First-principles data

Na$_3$Eu$_3$GaSb$_4$ in P6$_3$mc by r²SCAN+rVV10 => Fermi-level density of states 0.10 per eV per atom